crystal	space group	theory	formation energy [eV per atom]
La4Ru3Al5	Amm2	r2SCAN	-0.52
triclinic Rb3K5Nb8N16	P1	r2SCAN	-1.00